1. Ta5C3As2 (R-3m, No. 166), on the lattice of Ta5C3P2: r2SCAN density of states within about 0.2 eV of the Fermi energy 0.357 states/eV per atom
2. In2Ce2La (Imm2, No. 44), +1.6% uniaxial strain along [100], other dimensions held: PBEsol magnetization M 0.3 Bohr magnetons per atom
3. Co4Ir2MoW (Amm2, No. 38): r2SCAN V/N 13 A^3/atom
4. Co3ZrGe2Si2 (Pm, No. 6): MACE-MPA-0 (machine-learned potential) isotropic shear modulus μ (Hill approximation) 53.93 GPa, isotropic Young's modulus in the Voigt–Reuss–Hill (VRH) scheme 142.6 GPa, Poisson's ratio (Hill) 0.322, speed of sound (longitudinal, polycrystalline) 5.420 km/s, transverse wave speed c_T in a polycrystalline solid 2.775 km/s, Debye temperature from elastic constants 384.8 K